formula & functional & remark & electronic dielectric constant & static dielectric constant (electronic + ionic) \\
\hline
glassy hafnium yttrium niobium oxide (Y/(Hf+Y+Nb) = 0.34, Nb/(Hf+Y+Nb) = 0.06) & r2SCAN+rVV10 & a learned potential made the glass & 4.27 & 21.0 \\
glassy titanium niobium oxide (Nb/(Ti+Nb) = 0.39) & r2SCAN+rVV10 & a learned potential made the glass & 5.20 & 27.3 \\
glassy aluminum boron silicon oxide (B/(Al+B+Si) = 0.25, Si/(Al+B+Si) = 0.23) & r2SCAN+rVV10 & a learned potential made the glass & 2.44 & 5.76 \\
glassy In–As–Se (5 at.% In, 32 at.% As and 63 at.% Se) & r2SCAN+rVV10 & a learned potential made the glass & 8.59 & 14.4 \\
amorphous Sb34As22Se44 & r2SCAN+rVV10 & a learned potential made the glass & 12.6 & 26.4 \\
glassy Ge–Sb–Se–S (29 at.% Ge, 12 at.% Sb, 37 at.% Se and 22 at.% S) & r2SCAN+rVV10 & a learned potential made the glass & 8.22 & 16.5 \\
amorphous Ta62Al27Ba11 oxide & r2SCAN+rVV10 & a learned potential made the glass & 3.68 & 15.0 \\
amorphous In78Zn13Sn9 oxide & r2SCAN+rVV10 & a learned potential made the glass & 4.55 & 16.5 \\
glassy niobium zirconium oxide (Zr/(Nb+Zr) = 0.39) & r2SCAN+rVV10 & a learned potential made the glass & 4.69 & 24.3 \\
glassy SiAlON (21.8 at.% Si, 14.5 at.% Al, 60.5 at.% O and 3.2 at.% N) & r2SCAN+rVV10 & a learned potential made the glass & 2.41 & 5.27 \\
amorphous Zn50Ga23Sn15W12 oxide & r2SCAN+rVV10 & a learned potential made the glass & 3.99 & 13.9 \\
glassy Ge–As–Se (25 at.% Ge, 10 at.% As and 65 at.% Se) & r2SCAN+rVV10 & a learned potential made the glass & 6.43 & 10.0 \\
glassy Al-Sc-O (cation ratio Al:Sc = 92:8) & r2SCAN+rVV10 & a learned potential made the glass & 2.92 & 8.81 \\
glassy silicon bismuth hafnium oxide (Bi/(Si+Bi+Hf) = 0.25, Hf/(Si+Bi+Hf) = 0.15) & r2SCAN+rVV10 & a learned potential made the glass & 3.04 & 8.87 \\
glassy GeSe (atomic ratio Ge:Se = 40:60) & r2SCAN+rVV10 & a learned potential made the glass & 8.01 & 15.7 \\
glassy SiBON (26.9 at.% Si, 15.1 at.% B, 20.9 at.% O and 37.1 at.% N) & r2SCAN+rVV10 & a learned potential made the glass & 3.22 & 6.02 \\
amorphous Al54La46 oxynitride with 14% N & r2SCAN+rVV10 & a learned potential made the glass & 3.84 & 17.8 \\
glassy Ge–As–Sb–Se (31 at.% Ge, 11 at.% As, 16 at.% Sb and 42 at.% Se) & r2SCAN+rVV10 & a learned potential made the glass & 12.5 & 21.4 \\
glassy lanthanum aluminum titanium oxide (Al/(La+Al+Ti) = 0.31, Ti/(La+Al+Ti) = 0.16) & r2SCAN+rVV10 & a learned potential made the glass & 3.87 & 20.1 \\
glassy SiZrON (32.3 at.% Si, 7.6 at.% Zr, 21.1 at.% O and 39.1 at.% N) & r2SCAN+rVV10 & a learned potential made the glass & 3.98 & 9.68 \\
amorphous Y2Si2O7 & r2SCAN+rVV10 & a learned potential made the glass & 3.11 & 11.0 \\
glassy SiBON (30 at.% Si, 8.5 at.% B, 39.4 at.% O and 22.2 at.% N) & r2SCAN+rVV10 & a learned potential made the glass & 2.75 & 5.15 \\
glassy tantalum titanium oxide (Ti/(Ta+Ti) = 0.2) & r2SCAN+rVV10 & a learned potential made the glass & 4.47 & 20.2 \\
glassy barium aluminum hafnium oxide (Al/(Ba+Al+Hf) = 0.35, Hf/(Ba+Al+Hf) = 0.25) & r2SCAN+rVV10 & a learned potential made the glass & 3.23 & 13.5 \\